* Ba2ZnN2 [Ibam]: r²SCAN+rVV10 total magnetic moment per atom 0.0 Bohr magnetons per atom
* mercury(II) orthoborate [R-3c]: r2SCAN meta-GGA total magnetic moment per atom 0.0 Bohr magnetons per atom
* BaLa2Cu6 [P6/mmm]: r2SCAN meta-GGA total magnetic moment per atom 0.0 Bohr magnetons per atom
* MgO [Fm-3m]: DFT (PBEsol) total magnetic moment per atom 0.0 Bohr magnetons per atom
* PaPO [P4/nmm]: r2SCAN meta-GGA total magnetic moment per atom 0.0 Bohr magnetons per atom
* ThOsIrSiP [P4/nmm]: r2SCAN meta-GGA total magnetic moment per atom 0.0 Bohr magnetons per atom
* BaPtCu [P63/mmc]: r2SCAN meta-GGA total magnetic moment per atom 0.0 Bohr magnetons per atom
* CaCu5-type GdCu5: r2SCAN meta-GGA total magnetic moment per atom 1.2 Bohr magnetons per atom